Computed values

PBEsol predicts that a two-dimensional (2D) nanosheet of niobium molybdenum telluride NbMoTe₄ has a density of states within about 0.2 eV of the Fermi level of 0.732 states/eV per atom and a mean in-plane Young's modulus of the sheet of 43.84 N/m.

r²SCAN predicts that monoclinic platinum palladium ruthenium silicide Pt₂Pd₃RuSi₃ (space group Pm, #6) (-2.25% [100] uniaxial strain) has a volume of 14.4 Å³/atom.